First-principles data

crystal	space group	system	functional	remark	result
WC-type NbN	No. 187	Vac_Nb (q = 0), 54-atom simulation cell	PBE	-	DOS within ~0.4 eV of E_F 0.190 states/eV per atom
body-centered cubic Ta	-	-	PBE	-	DOS within ~0.4 eV of E_F 1.292 states/eV per atom
Ta₂NiSe₅ (tantalum nickel selenide)	-	two-dimensional (2D) nanosheet	PBEsol	-	DOS within ~0.4 eV of E_F 0.263 states/eV per atom
orthorhombic TiMoP (titanium molybdenum phosphide)	No. 31	-	PBEsol	-	DOS within ~0.4 eV of E_F 0.577 states/eV per atom
monoclinic HfTaC₂ (hafnium tantalum carbide)	No. 8	N_C (site 1 of 6), 8.33% N substitution	r²SCAN+rVV10	-	DOS within ~0.4 eV of E_F 0.254 states/eV per atom
HfTi3Si8	C222	-	LDA	-	DOS within ~0.4 eV of E_F 0.335 states/eV per atom
Ta3AlC2	P63/mmc	-	r2SCAN	-	DOS within ~0.4 eV of E_F 0.173 states/eV per atom
Au6InSn	P4/mmm	-	revPBE	-	DOS within ~0.4 eV of E_F 0.316 states/eV per atom
α-NiS	P63/mmc	(11-20) surface, 3.4 Å film	PBEsol	-	DOS within ~0.4 eV of E_F 1.028 states/eV per atom
Fe3CoB2	Fmm2	under +1.6% of biaxial strain in the (010) plane ({110} on the underlying tetragonal axes)	LDA	-	DOS within ~0.4 eV of E_F 0.895 states/eV per atom; DOS spin polarization near E_F -10.46 %; maximum local spin moment 1.600 Bohr magnetons
Ga3BP3Sb	P3m1	neutral B vacancy, 32-atom cell	PBEsol	-	DOS within ~0.4 eV of E_F 0.167 states/eV per atom
monoclinic In₅AlN₂Sb₄	No. 6	Vac_N (q = 0) (site 1 of 2), 24-atom simulation cell	LDA	-	DOS within ~0.4 eV of E_F 0.265 states/eV per atom
monoclinic Ti₈Si₇Ge	No. 10	Vac_Ti (q = 0) (site 2 of 4), 32-atom simulation cell	r2SCAN	-	DOS within ~0.4 eV of E_F 0.576 states/eV per atom
trigonal HfNbCN	No. 156	-	PBE	-	DOS within ~0.4 eV of E_F 0.189 states/eV per atom
hexagonal Ti₃B₂Si	No. 194	N_B, 8.33% N substitution	LDA	-	DOS within ~0.4 eV of E_F 0.540 states/eV per atom
hexagonal TaNbCN	No. 186	(0001) biaxial strain, ε_∥ = -0.8%	PBE	doubtful: the average over energy may be far from the value at the Fermi level itself, and can even change the other way	DOS within ~0.4 eV of E_F 0.297 states/eV per atom
Sn14GeC	F-43m	-	PBE+D3(BJ)	-	DOS within ~0.4 eV of E_F 0.237 states/eV per atom; isotropic shear modulus μ (Hill approximation) 19.21 GPa; modulus of elasticity (Hill average) 49.88 GPa; frequency of the highest optical mode at Γ in the computed cell 356.8 cm⁻¹; formation energy referenced to the P4̄3m phases of Sn₇Ge and Sn₇C 10.18 meV per atom
Pt2Mo-type VNi2	Immm	neutral Ni vacancy, 27-atom cell	PBEsol	-	DOS within ~0.4 eV of E_F 0.888 states/eV per atom
cubic HfCr₃N₄ (hafnium chromium nitride)	No. 221	-	PBEsol	not the ground state; doubtful	DOS within ~0.4 eV of E_F 0.433 states/eV per atom
Ta6GeSi	Pm-3	-	PBEsol	-	DOS within ~0.4 eV of E_F 0.925 states/eV per atom
TlPb	R-3m	Ga substituting for Tl, 6.25% Ga	LDA	-	DOS within ~0.4 eV of E_F 0.385 states/eV per atom
tetragonal HfAgGe (hafnium silver germanide)	No. 139	-	PBE	-	DOS within ~0.4 eV of E_F 0.271 states/eV per atom
Sr3CrN3	P63/m	Co substituting for Cr, 1 in 4	PBE	-	DOS within ~0.4 eV of E_F 0.349 states/eV per atom; DOS spin polarization near E_F -17.56 %; net spin magnetization integrated over the cell 0.898 Bohr magnetons; maximum local spin moment 0.622 Bohr magnetons
trigonal intermetallic NiCuAl₃	No. 164	-	LDA	-	DOS within ~0.4 eV of E_F 0.201 states/eV per atom